DFT results

Q: What does transition-state theory on r2SCAN+rVV10 give for the reaction Hf(NMe2)4 → C8H23HfN4* + H* (by C-H scission; Hf(NMe2)4 = tetrakis(dimethylamido)hafnium) at a full inhibitor layer of acetylacetone (enol) (bound by Hacac → C5H7O2* + ½ H2; 3.3 per nm²) on Mo (110), bare (1.54 nm² supercell, gas pressure 10 Pa) (remark: not checked against measurements; a product has no bond to the surface, and might desorb; assumes that the H is carried off; with estimated vibrations)?
A: The base-10 logarithm of the per-site net rate in s⁻¹ at 150 °C, assuming no competing reactions is -23.4, the base-10 logarithm of the per-site net rate in s⁻¹ at 250 °C, assuming no competing reactions is -20.1 and the base-10 logarithm of the per-site net rate in s⁻¹ at 350 °C, assuming no competing reactions is -17.8.